hybrid DFT (HSE06) gives Ti5RhPd4 (P4/mmm) a density of states within about 0.2 eV of the Fermi level of 0.920 states/eV per atom.
DFT (PBEsol) gives a film with its surfaces parallel to the (010) planes of Mn3Fe2Co (around 8 Å in thickness, indices relative to the ordered structure's axes, outermost Mn exchanged for Pt) (remark: doubtful) a density of states within about 0.2 eV of the Fermi level of 1.158 states/eV per atom.